First-principles data

## Pt3PdSe4S4 [P-1]
DFT-PBEsol results
formation energy: -0.29 eV per atom

## WSSe [C2/m]
PET-MAD-S 1.6+D3(BJ) (machine-learned potential) results
formation energy: -0.82 eV per atom

## ZrHfN2 [P2/m]
PET-OMat-S (machine-learned potential) results
formation energy: -1.82 eV per atom

## Si2CGe [R3m]
revPBE+D3(BJ) results
remark: doubtful: it includes the strain energy of another functional's geometry
formation energy: 0.37 eV per atom

## GeSi3 [Fmm2]
PET-OMAD-S (machine-learned potential) results
formation energy: 0.11 eV per atom

## Cs4Sb3P3 [Cm]
DFT (r2SCAN) results
remark: doubtful: it includes the strain energy of another functional's geometry
formation energy: -0.52 eV per atom

## Al3GaSbAs3 [Amm2]
DFT-PBEsol results
formation energy: -0.29 eV per atom

## Cr2LiNaF8 [Immm]
DFT-PBEsol results
formation energy: -2.69 eV per atom